First-principles data

ordered MnNi6In0.5Ga0.5 in I4/mmm by DFT-PBEsol → formation energy -0.14 eV/atom
PbS2 in Pa-3 by MS2 (remark: doubtful: it includes the strain energy of another functional's geometry) → formation energy -0.29 eV/atom
CdZn2STe2 in C222 by r2SCAN+SOC (remark: doubtful: it includes the strain energy of another functional's geometry) → formation energy -0.47 eV/atom
PbSn4STe4 in I4/mmm by LAK → formation energy -0.25 eV/atom
HfAuZn4 in P6/mmm by PET-MAD-S 1.6 (machine-learned potential) → formation energy -0.26 eV/atom
ThCd2 in P6/mmm by mBEEF (remark: doubtful: it includes the strain energy of another functional's geometry) → formation energy -0.18 eV/atom
In5AlP4Sb2 in Cm by PET-MAD-S 1.6 (machine-learned potential) → formation energy -0.31 eV/atom
Zr6GaSb2 in P-62m by PET-MAD-S 1.6 (machine-learned potential) → formation energy -0.72 eV/atom
CaMg2InO in P4/mmm by DFT-r2SCAN → formation energy -1.22 eV/atom
PtTa2Te6 in C2/m by PET-OMat-S (machine-learned potential) (remark: doubtful: it includes the strain energy of another functional's geometry) → formation energy -0.32 eV/atom
CoMoAs2 in P6_3/mmc by MACE-MPA-0 (machine-learned potential) → formation energy -0.27 eV/atom
Cs3InBr4 in I4/mmm by r2SCAN-L → formation energy -1.72 eV/atom
Pb2GeBr6 in P-31m by r2SCAN+rVV10 → formation energy -1.06 eV/atom
KCNS in Pbcm by DFT-PBEsol → formation energy -0.41 eV/atom; vs measured: formation enthalpy -200.2 kJ/mol (298 K)
W2TiSiC4 in P3m1 by DFT-PBEsol → formation energy 0.22 eV/atom
In4PbGe3Te4 in Pm by PET-OMAD-S (machine-learned potential) (remark: doubtful: it includes the strain energy of another functional's geometry) → formation energy -0.13 eV/atom
Sc5Co2In4 in Pbam by SevenNet-l3i5 (machine-learned potential) → formation energy -0.49 eV/atom
Mg4PtCu in I422 by DFT-r2SCAN → formation energy -0.43 eV/atom
CrCo5 in C2/m by DFT-PBEsol (remark: doubtful) → formation energy 0.04 eV/atom
Hf3ZnGa3 in C2/m by WC (remark: doubtful: it includes the strain energy of another functional's geometry) → formation energy -0.49 eV/atom
MnFe4Ni5 in P4/m by MACE-MPA-0 (machine-learned potential) → formation energy -0.05 eV/atom
In2SnSe3 in P2_1/m by PET-OMat-S (machine-learned potential) → formation energy -0.41 eV/atom
ordered BaZn2Si0.5Ge1.5O7 in Pm by DFT-r2SCAN → formation energy -2.25 eV/atom
In4AlGaAs4Sb2 in C2/m by DFT-PBEsol → formation energy -0.05 eV/atom